{"compound": "amorphous ternary oxide containing indium and zinc in a mole ratio of 1 to 1", "system": "Zn atom (bonded to 3 O and 1 H; to 4 O without the defect; 1.64 Å from the defect) at interstitial H (charge -1; as H on metal; nearest metals Zn at 1.6 Å, Zn at 1.6 Å, In at 2.9 Å, In at 2.9 Å and In at 3.2 Å)", "method": "r2SCAN meta-GGA", "remark": "not checked against measurements; a learned potential made the glass; usually not the lowest form at this charge; includes a lasting rearrangement of the glass; without the cell's charged background, about 0.2 eV higher per unit of positive charge; with the core hole its sign may differ", "initial-state Zn 1s binding energy relative to the average for zinc in the defect-free film [eV]": 0.49, "Zn 1s binding energy shift in the initial-state approximation, relative to the same atom without the defect [eV]": 0.29}
{"compound": "ruthenium dioxide", "space_group": "P42/mnm, no. 136", "system": "(001) facet, rutile structure, 15.5 Å slab, (1×1) surface unit cell, relaxed, cleaved across a 1.55 Å interplanar spacing, both faces terminated by Ru and O", "method": "r2SCAN meta-GGA", "E_vac − EF [eV]": 4.42, "expt.": "RuO2 (tetragonal, P42/mnm): work function 5.2 eV"}
{"compound": "[Mn(C2H3O2)(H2O)5]²⁺ in aqueous solution", "system": "octahedral, quintet, ligand bound by 1 carboxyl O; ligand, in any protonation state: acetate", "method": "ωB97M-V/SMD//B3LYP-D4 with no outer waters", "E_HOMO [eV]": -11.098, "LUMO energy (may be a diffuse state) [eV]": -2.199, "solvation energy from a continuum solvent model [kJ mol⁻¹]": -944.7, "dipole moment (origin at the center of mass) [D]": 15.90}
{"compound": "bare In0.5Ga0.5As (110) substrate", "system": "Hf atom (bonded to 4 Cl, and to As of the surface) of intact adsorbed HfCl4, θ = 0.69 nm⁻²", "method": "r2SCAN ΔSCF on r2SCAN+rVV10 geometries", "remark": "not checked against measurements; the alloy is an ordered stand-in; less sure for a transition metal in a compound", "Hf 4f7/2 XPS shift due to initial-state effects, relative to Hf with 4 bonded Cl neighbors in HfCl4 vapor [eV]": -0.14}
{"compound": "thermal atomic layer deposition of MoSi2 from MoCl4 followed by Si2H6 on the Mo/Si-terminated (110) surface of tetragonal MoSi2", "system": "doses: 10 Pa for 2 s then 100 Pa for 10 s, with 5 s purges", "method": "a mean-field microkinetic model on optB88-vdW//rev-vdW-DF2 (worse than guessing on published processes)", "remark": "this model missed its lab check; self-limited growth; the amount may depend on the film's assumed reach", "net Mo deposition per ALD cycle at 300 °C [atoms/nm²]": 20, "net Si deposition per ALD cycle at 300 °C [atoms/nm²]": 41, "net Mo deposition per ALD cycle at 400 °C [atoms/nm²]": 26, "net Si deposition per ALD cycle at 400 °C [atoms/nm²]": 51}
{"compound": "parallel heterobilayer of MgBr2 on HfSe2 with AbC AbC stacking", "system": "stacking notation starts at the bottom, capitals mark anions, common in-plane lattice imposed on the layers", "method": "DFT-LDA", "remark": "not checked against measurements", "valence band edge referenced to the upper vacuum level [eV]": -5.500, "conduction band minimum relative to the top vacuum level [eV]": -5.104}
{"compound": "clean cubic TaN(100) in a distorted geometry", "system": "C atom (bonded to 3 H and Al, and to Ta of the surface) of intact adsorbed AlMe2(OiPr), θ = 0.65 nm⁻²", "method": "RPBE ΔSCF on r2SCAN+rVV10 geometries", "remark": "not checked against measurements; the thin slab distorts; the surface is metastable, as it has a lower form; the slab is probably too thin, so it may be 0.4 eV off", "core-level C 1s binding-energy shift (relative to C bonded to 3 H and Al in gaseous AlMe2(OiPr), 1.95 Å from its heavy neighbour, after adding the adsorbate-free surface's work function) [eV]": -1.78}
{"compound": "a-SiO2 terminated by OH at an areal density of 4.1 nm⁻²", "system": "band of the bend of OH bonded to Si (mixed with the motion of the slab's own bonds; the lower in wavenumber of 2 such; one mode per cell) at the reacting site before the step O-H* + SiCl4 → O-SiCl3* + HCl, computational cell 1.5 nm² in area", "method": "rev-vdW-DF2", "remark": "not checked against measurements; one small patch, and a learned potential made the glass; less sure, as it couples to atoms that were held", "IR intensity per cell with the field normal to the surface [km/mol]": 20}
{"compound": "SiMe2(NMe2)2 adsorbed on aminated monoclinic HfO2(001), with 3.8 bridging NH2 and 3.8 bridging OH per nm²", "system": "coverage 0.95 per nm², intact", "method": "HSE06-D3//r2SCAN+rVV10", "remark": "not checked against measurements; the surface is metastable, as it has a lower form", "E_ads (negative for stable adsorption) [eV]": -0.94}
{"compound": "vapor-phase abstraction reaction of Si(CH3)4 with hydrogen atoms producing Si(CH2)(CH3)3 and H2", "method": "ωB97M-V//ωB97X-D3(BJ)", "H(products) − H(reactants) at 298 K [kJ mol⁻¹]": -6.3, "Gibbs free energy change for the reaction at 100 °C and 1 bar [kJ mol⁻¹]": -24.3, "Gibbs free energy change for the reaction at 200 °C and 1 bar [kJ mol⁻¹]": -29.0, "Gibbs free energy change for the reaction at 300 °C and 1 bar [kJ mol⁻¹]": -33.7, "Gibbs free energy change for the reaction at 400 °C and 1 bar [kJ mol⁻¹]": -38.4}
{"compound": "gaseous NbCl5(SMe2)", "system": "name: pentachloro(dimethyl sulfide)niobium", "method": "ωB97M-V//ωB97X-D3(BJ)", "anion relaxation energy (E_relaxed − E_neutral geometry) [eV]": -0.41}
{"compound": "(Zn, W)-codoped GaN in the rocksalt structure (6.25% and 2.08% of cation sites, respectively)", "system": "0 GPa, Ga44Zn3WN48 quasirandom supercell, single configuration", "method": "r2SCAN+rVV10", "effective coordination number of gallium": 5.9, "mean Ga bond length [Å]": 2.105, "effective coordination number of zinc": 5.9, "mean Zn bond length [Å]": 2.180, "effective coordination number of tungsten": 5.2, "mean W bond length [Å]": 1.998}
{"compound": "NiCl2 (10-14) surface", "system": "ligand transfer Cl* + CH3COOH → CH3COO* + HCl, which hands CH3COO to a top Ni atom (originally bonded to 5 Cl), periodic surface cell, 1.44 nm² in area", "method": "transition-state theory on RPBE//r2SCAN+rVV10", "remark": "r2SCAN+rVV10 missed its lab check on barriers", "base-10 logarithm of the forward rate per unoccupied site in s⁻¹, from the gas at 1 Torr, 150 °C": -11.2, "base-10 logarithm of the forward rate per unoccupied site in s⁻¹, from the gas at 1 Torr, 250 °C": -9.0, "base-10 logarithm of the forward rate per unoccupied site in s⁻¹, from the gas at 1 Torr, 350 °C": -7.4, "common logarithm of the elementary-step rate constant in s⁻¹ at 150 °C, referenced to the adsorbed state": -2.3, "common logarithm of the elementary-step rate constant in s⁻¹ at 250 °C, referenced to the adsorbed state": 0.6, "common logarithm of the elementary-step rate constant in s⁻¹ at 350 °C, referenced to the adsorbed state": 2.6}
{"compound": "Mo/o-ZrO2/Mo stack in short circuit ((001)-oriented Pca2_1 film, (110)-oriented metal)", "system": "8 cation planes thick, bcc Mo strained to fit the film, abrupt single-domain model, polarization counted from cubic fluorite, with 1/2 H added for each outermost cation at its top interface, polarized away from the top interface", "method": "PBEsol with a finer k-mesh on r2SCAN+rVV10 geometries", "remark": "not checked against measurements; includes any change in the interface's reconstruction", "interface hydrogenation energy with respect to the stoichiometric interface and H2 at 0 K, with no corrections applied [eV per H added]": -0.49}
{"compound": "H3PO4-promoted aqueous-phase hydrolysis of the Ge-Si linkage in the Ge(SiH3)2(OH)-SiH3 cluster representing SiGe", "system": "direct mechanism with no adduct intermediate, 3 additional explicit waters, etchant concentration 1 mol/L", "method": "PBE0-D3(BJ)/SMD//B3LYP-D4", "remark": "this method missed its lab check", "Gibbs free energy of the reactant complex relative to the separated reactants at 25 °C [kJ mol⁻¹]": 13.5, "Gibbs energy of activation Δ‡G with respect to the separate reactants (Ge-O forms as Ge-Si breaks, transfer of 2 H, T = 25 °C) [kJ mol⁻¹]": 162.8, "relative Gibbs energy of the post-reaction complex (25 °C, separated reactants as zero) [kJ mol⁻¹]": 16.7}
{"compound": "entrance-channel complex of the gas-phase SiH2I2 + Al(C2H5)3 → SiH2ICH2CH3 + Al(C2H5)2I exchange reaction", "system": "spin singlet", "method": "ωB97X-D3(BJ)", "Si-I bond length (bond that breaks during the reaction) [Å]": 2.43, "bond order (Mayer) of the Si–I bond broken on going from reactants to products": 1.08, "Al-C bond length (bond that breaks during the reaction) [Å]": 1.97, "bond order (Mayer) of the Al–C bond broken on going from reactants to products": 1.02, "Si–C separation for the bond created by the reaction [Å]": 3.71, "Mayer bond order (MBO) of the Si–C bond created during the reaction": 0.00}
{"compound": "an adatom of H on free-standing monolayer TiS3", "method": "HSE06 hybrid DFT", "remark": "depends on the cell's size; the same atoms are lower as another defect; not checked against measurements", "binding energy of the free neutral atom to the sheet (positive if bound) [eV]": 1.37}
{"compound": "the reaction HCOOH* → CHOH* + O* on Mo(110) precovered with 2.3 acac per nm²", "system": "1.75 nm² cell, acac: acetylacetonate", "method": "harmonic transition-state theory on optB88-vdW//rev-vdW-DF2", "remark": "the same calculation in rev-vdW-DF2 missed its lab check on clean surfaces' barriers; the layer has a lower arrangement that the search missed; any barrier to entering the layer is left out", "log10(reaction probability per collision from the gas) at 300 °C, site blocking by the layer ignored": 0.0}
{"compound": "one-layer-thick 2D MoS2", "system": "one impact of a neutral 25 eV F atom, incident along the normal, aimed at a point 0.1 Å from the highest Mo atom, on a line that passes 1.77 Å from S at the top and 1.80 Å from S at the top, slab at 0 K, at the moment of the greatest force on the projectile", "method": "RPBE on r2SCAN geometries", "remark": "not checked against measurements; one trajectory, not a mean", "system potential energy measured from that of the unperturbed target and the free projectile [eV]": 20.02}
{"compound": "WO(C2H5)2F2···Zn(C2H5)F product complex formed by gas-phase ligand exchange between WO(C2H5)F3 and Zn(C2H5)2", "system": "spin singlet", "method": "ωB97X-D3(BJ)", "ΔS with respect to the free reactants at 298 K and 1 bar [J/(mol K)]": -183.1, "length of the extra fluorine-zinc bond connecting the two reaction partners [Å]": 1.97, "Mayer bond order of the extra fluorine–zinc bond connecting the two reactant fragments": 0.36, "overall charge on the first reactant's atoms by Hirshfeld (stockholder) partitioning [e]": -0.28}
{"compound": "clean NiSi(010) (Pnma setting, b the shortest axis)", "system": "surface Ni atom (bonded to 5 Si, and to I and Ti of the adsorbate; level with the adsorbate-free surface's top heavy atom) beside intact adsorbed TiI4, θ = 0.89 nm⁻²", "method": "r2SCAN+rVV10", "remark": "the thin slab distorts; the surface is metastable, as it has a lower form; partly dissociated, with a bond stretched by over 18%; at best metastable, as a reacted form is lower", "minimum Ni–Si bond length [Å]": 2.33, "largest bonded Ni–Si distance [Å]": 2.66, "Ni–I(ads) bond length [Å]": 2.70, "Ni–Ti(ads) bond length [Å]": 3.20}
{"compound": "amorphous phase of Si4O5N2", "system": "reaction Si-O + HBr → Si-Br + H-O of one molecule with one Si-O bond, single typical site: bond length 1.66 Å, Si under attack with 3 O and 1 N neighbors, departing O with 2 Si neighbors and a bond angle of 93°", "method": "rev-vdW-DF2 on r2SCAN+rVV10 geometries", "remark": "the same calculation in r2SCAN+rVV10 missed its lab check on reaction energies; a learned potential made the glass; the attacked bond doesn't fully break", "product-state energy with the free molecule plus empty glass as the zero of energy (negative = more stable) [eV]": 1.18}
{"compound": "beta-gallium oxide", "system": "silicon-aluminum pair (Si_Ga–Al_Ga), charge +1, at a 6-fold site of Ga and a 4-fold site of Ga, Cs symmetry, local vibrational mode: the 3rd highest of 4", "method": "r2SCAN meta-GGA", "remark": "its lab check passed, but had no case like this", "Δω_harm (²⁸Si→³⁰Si at defect Si) [1/cm]": -9.1}
{"compound": "molybdenum mononitride", "space_group": "Pnma, no. 62", "system": "tin diffusing by the vacancy mechanism, on the Mo site, paired with a V_Mo, axes b < c < a, rich limits from the pure elements or spontaneous vacancy formation, competing phases ignored", "method": "r2SCAN meta-GGA", "remark": "this method missed its lab check; the perfect host can distort, which makes this less sure; a structure wasn't relaxed in its final electronic state; diffusion in real samples may be far faster", "diffusion activation energy at the equilibrium vacancy concentration under Mo-rich conditions [eV]": 2.88, "diffusion activation energy at the equilibrium vacancy concentration under N-rich conditions [eV]": 1.86}
{"compound": "Ni thermal ALD on Ni(111) with Ni(CH2CHCH2)2 as the precursor and HCOOH as the co-reactant", "system": "doses: 10 Pa for 2 s then 100 Pa for 10 s, with 5 s purges", "method": "a mean-field microkinetic model on optB88-vdW//rev-vdW-DF2 (worse than guessing on published processes)", "remark": "this model missed its lab check; the model has no sink for the precursor's carbon, so any that stays limits growth; no growth of Ni, with solid C favoured; that may be false, as this functional puts deposition too far uphill", "net Ni deposition per ALD cycle at 100 °C [atoms/nm²]": 0.00}
{"compound": "product complex of the gas-phase ligand exchange Zr(N(CH3)2)4 + AlH3 → ZrH(N(CH3)2)3 + AlH2(N(CH3)2)", "system": "spin singlet", "method": "ωB97M-V//ωB97X-D3(BJ)", "remark": "not checked against measurements", "ΔH_298 with respect to the isolated reactants [kJ mol⁻¹]": -179.4}
{"compound": "transport of a substitutional Zr atom with an accompanying vacancy on the Ru sublattice along the Σ3 (111)[1-10] symmetric tilt grain boundary of CsCl-prototype RuAl", "method": "DFT (PBEsol)", "remark": "not checked against measurements; the defect's lowest form includes an antisite, and might come apart", "segregation energy referenced to the identical defect in bulk RuAl (negative values favor segregation) [eV]": -1.54}
{"compound": "carbon", "space_group": "Fd-3m, no. 227", "system": "substitutional niobium dopant (Nb_C), charge -1, spin 1, about Td symmetry, nucleus: C with 4 C at 1.49 to 1.56 Å, 2.59 Å from the atom with the most spin, mean of 12 alike", "method": "DD-PBE0 on HSE06 geometries", "¹³C Fermi contact term a [MHz]": 28.3, "anisotropic ¹³C HFC A_aniso (A∥ = A_iso + 2A_aniso) [MHz]": 1.18, "net spin within the atom's Voronoi cell [electrons]": 0.026}
{"compound": "gaseous RhO2", "system": "name: rhodium dioxide", "method": "G0W0@ωB97X-D3(BJ)//ωB97X-D3(BJ)", "remark": "not checked against measurements", "IE of occupied level 13, numbered from the top with degenerate levels merged [eV]": 28.6, "IE of occupied level 14, numbered from the top with degenerate levels merged [eV]": 30.2}
{"compound": "cyclo[CCHCHCHCH]* + O* → cyclo[CCCHCHCH]* + OH* on Rh(100)", "method": "harmonic transition-state theory on r2SCAN+rVV10//rev-vdW-DF2", "remark": "the same calculation in rev-vdW-DF2 missed its lab check on barriers", "200 °C forward rate constant per site at unit coverages, log10(k/s⁻¹)": 0.8, "300 °C forward rate constant per site at unit coverages, log10(k/s⁻¹)": 2.8, "400 °C forward rate constant per site at unit coverages, log10(k/s⁻¹)": 4.2, "log10 of the reverse rate coefficient in s⁻¹ per surface site at 300 °C, for unit coverages of the reacting species": 3.8}
{"compound": "cobalt aluminide", "space_group": "Pm-3m, no. 221", "system": "tensile loading in the [211] direction, uniaxial stress state", "method": "r2SCAN meta-GGA", "remark": "run without spin, though a magnetic state lies lower at the highest stress", "minimum Co–Co distance at maximum stress among atoms that are neighbors in the unstrained crystal [Å]": 2.75, "length of the longest original Co–Co bond at the stress maximum [Å]": 3.28, "minimum Al–Al distance at maximum stress among atoms that are neighbors in the unstrained crystal [Å]": 2.75, "length of the longest original Al–Al bond at the stress maximum [Å]": 3.28, "shortest Co–Al bond length at peak stress among bonds present in the unstrained crystal [Å]": 2.43, "max. Co-Al interatomic distance at max. stress (zero-strain neighbor list) [Å]": 2.75}
{"compound": "Si–O bond cleavage in SiF3-OSiH3 (a cluster model of SiO2) by HF in aqueous solution", "system": "associative pathway, 4 additional explicit waters, etchant concentration 1 mol/L", "method": "DLPNO-CCSD(T)/CBS//B3LYP-D4 plus ωB97M-V/SMD solvation", "remark": "this method missed its lab check; the change with temperature is unreliable", "log10 of the reaction rate per bond in 1/s from the Eyring equation at 80 °C with 1 M etchant": 7.0}